zinc-blende SiGe (F-43m, cubic), diffusion of interstitial F, an ordered alloy, path: the lowest for long-range travel, charge -1 | r2SCAN meta-GGA (remark: not checked against measurements) | diffusion barrier: 0.91 eV | activation volume for migration (positive when the barrier increases with pressure): 1.1 Å³ | lowest slope of migration energy vs. tensile biaxial strain in the (001) plane among hop orientations: -75 meV/% | highest slope of migration energy vs. tensile biaxial strain in the (001) plane among hop orientations: 26 meV/% | minimum strain derivative of the migration barrier over orientations, uniaxial stress along [110] (tensile strain positive): -104 meV/% | upper limit over orientations of the slope of hopping barrier versus tensile strain, uniaxial loading along [110]: 33 meV/%